Simulation summary

## B2S3 (P3121)
PBEsol results
remark: without LO-TO splitting
top optical phonon: 964 cm⁻¹

## trigonal Pb3ZnSeTe3 (P3m1)
PET-OMat-S (machine-learned potential) results
remark: without LO-TO splitting
top optical phonon: 156 cm⁻¹

## Mn2FeAl (Fm-3m)
PET-OMat-S (machine-learned potential) results
remark: not the ground state; without LO-TO splitting
top optical phonon: 365 cm⁻¹

## cubic Ni2Si (dinickel silicide) (Fm-3m)
PET-OMat-S (machine-learned potential) results
remark: without LO-TO splitting
top optical phonon: 393 cm⁻¹

## orthorhombic Ca4AgGeN2 (Amm2)
MACE-MPA-0 (machine-learned potential) results
remark: without LO-TO splitting
top optical phonon: 408 cm⁻¹

## Li6UO6 (R-3m), +2% uniaxial strain along [1-100]
r²SCAN results
remark: without LO-TO splitting
top optical phonon: 715 cm⁻¹

## orthorhombic TcPt3O6 (Cmmm)
MACE-MPA-0 (machine-learned potential) results
remark: without LO-TO splitting
top optical phonon: 497 cm⁻¹

## InAl2Sb3 (Imm2), +0.75% shear strain between [010] and [100]
MACE-MPA-0 (machine-learned potential) results
remark: without LO-TO splitting
top optical phonon: 286 cm⁻¹

## triclinic C18H10Te4 (P-1), pressurized to 4.5 GPa
PET-OMat-S+D3(BJ) (machine-learned potential) results
remark: without LO-TO splitting
top optical phonon: 3226 cm⁻¹

## hexagonal VPd3 (P63/mmc)
MEAM (force field) results
remark: without LO-TO splitting
top optical phonon: 258 cm⁻¹

## rhombohedral SrNiSb2O6 (R3)
PET-OMat-S (machine-learned potential) results
remark: without LO-TO splitting
top optical phonon: 676 cm⁻¹

## triclinic C10H10Cl2HgN6O2 (P-1), pressurized to 1.5 GPa
r2SCAN+D3(BJ) results
remark: without LO-TO splitting
top optical phonon: 3553 cm⁻¹

## orthorhombic Hf4InGe (Cmmm)
PET-MAD-S 1.6 (machine-learned potential) results
remark: without LO-TO splitting
top optical phonon: 186 cm⁻¹

## tetragonal Co4CuIn3 (P4/mmm)
PET-OMat-S (machine-learned potential) results
remark: without LO-TO splitting
top optical phonon: 230 cm⁻¹

## Au2MgSiS3Se (Cm)
PBEsol results
remark: without LO-TO splitting
top optical phonon: 478 cm⁻¹

## Hf2ZrCr3N6 (P-62m)
PET-OMat-S (machine-learned potential) results
remark: without LO-TO splitting
top optical phonon: 622 cm⁻¹

## Tl2CdPbS4 (I-42m)
MACE-MPA-0 (machine-learned potential) results
remark: without LO-TO splitting
top optical phonon: 303 cm⁻¹

## Al6VCrMn8 (I4/mmm)
r²SCAN results
remark: doubtful; without LO-TO splitting
top optical phonon: 333 cm⁻¹

## trigonal TaTi3Bi2P2 (P3m1)
PBEsol results
remark: without LO-TO splitting
top optical phonon: 429 cm⁻¹

## cubic CoPt7 (Fm-3m)
PBEsol results
remark: without LO-TO splitting
top optical phonon: 211 cm⁻¹

## triclinic LiAg3C4N4S4 (P1)
PET-OMAD-S (machine-learned potential) results
remark: without LO-TO splitting
top optical phonon: 2153 cm⁻¹

## tetragonal V3O (I-42m)
PBEsol results
remark: without LO-TO splitting
top optical phonon: 486 cm⁻¹

## orthorhombic Ti3Bi2Sb (Cmcm)
MACE-MPA-0 (machine-learned potential) results
remark: without LO-TO splitting
top optical phonon: 205 cm⁻¹

## cubic MnCuZn6 (Fm-3m)
MACE-MPA-0 (machine-learned potential) results
remark: not the ground state; without LO-TO splitting
top optical phonon: 199 cm⁻¹